Simulation summary

compound; space group; system; functional; theoretical energy of the lowest unoccupied state relative to the highest occupied state [eV]; total spin magnetic moment of the cell [Bohr magnetons]; max. atomic spin moment m_s [Bohr magnetons]
LaNbO4; P2/c; neutral La-site vacancy (V_La), cell size N_atoms = 24; DD-RSH-CAM; 3.201; 3; 0.618